DFT results

Task: estimate the r2SCAN+rVV10 result for tricarbonyl(trimethylenemethane)ruthenium adsorbed on a full inhibitor layer of pivalic acid (bound by tBuCOOH → C5H9O2* + ½ H2; 3.8 per nm²), less one molecule per cell, on bare Ru(0001) (1.57 nm² cell) (remark: it binds more strongly between the inhibitors).
Answer: shortest H···H distance between the molecule and an inhibitor 2.20 angstrom, z-position of the precursor Ru relative to the top heavy atom of the undisturbed layer 2.1 angstrom and total Bader charge of the adsorbed molecule -0.01 e